When Ti4Al (I4/m) is calculated with HISS, the average volume per atom is 17 Å3/atom.
We ran DFT-PBEsol on LiTlS (P3m1) and found that its average volume per atom is 23 Å3/atom.
When TlCu3O2 (P2) is calculated with PBEsol+U, the average volume per atom is 16 Å3/atom.
When SnHg$_6$S$_3$Te$_4$ (Cm) is calculated with DFT-PBEsol, the average volume per atom is 28 Å3/atom.
When AgCuMgSnTe$_4$ (I$\bar{4}$) (+2% uniaxial strain along [001]) is calculated with r²SCAN+D3(BJ)-ATM, the average volume per atom is 31 Å3/atom.
We ran DFT-HSE06 on W$_4$AlB (I422) and found that its average volume per atom is 14 Å3/atom.
We ran rVV10 on ZrVSe$_2$Te$_2$ (P3m1) and found that its average volume per atom is 26 Å3/atom.
When HfTa$_3$C$_4$ (Pm$\bar{3}$m) is calculated with PET-OMat-S (machine-learned potential), the average volume per atom is 12 Å3/atom.